{"compound": "AgCuHgGeS₄", "space_group": "I4̄", "system": "at T = 300 K", "method": "DFT-r2SCAN", "third- to second-order force ratio F3/F2 in percent at classical thermal displacements": 23, "4ph percentage of the scattering rate of heat-carrying modes": 31, "percentage of κ_lat carried by phonon coherences": 14}
{"compound": "Ba₂CaSnTe₄ (barium calcium tin telluride)", "space_group": "P2/m", "method": "r2SCAN + spin-orbit coupling", "electrical conductivity per relaxation time σ/τ of the undoped material at 900 K [×10¹⁸ per Ω m s]": 0.00039}
{"compound": "Y₂MoO₅ (yttrium molybdenum oxide)", "space_group": "Pnma", "system": "at T = 600 K", "method": "r2SCAN+U", "a-axis lattice thermal conductivity [W/mK]": 3.7, "κL,b [W/mK]": 5.2, "lattice part of the thermal conductivity along c [W/mK]": 3.8}
{"compound": "Sr₂AuSb (strontium gold antimonide)", "space_group": "Fm3̄m", "method": "r2SCAN + spin-orbit coupling", "remark": "The undoped crystal's own electrons and holes change the coefficient by 10 μV/K or more up to 10¹⁸ per cm³ at 600 K and up to 10¹⁹ at 900 K, and the second set's often at heavier doping and lower temperature too. Those values hang on the gap, and on giving electrons and holes the same relaxation time. r2SCAN usually makes a gap too narrow. HSE06 gives these bands a gap of 0.70 eV", "electrical conductivity per relaxation time σ/τ of the undoped material at 600 K [×10¹⁸ per Ω m s]": 0.024, "electrical conductivity per relaxation time σ/τ of the undoped material at 900 K [×10¹⁸ per Ω m s]": 0.45}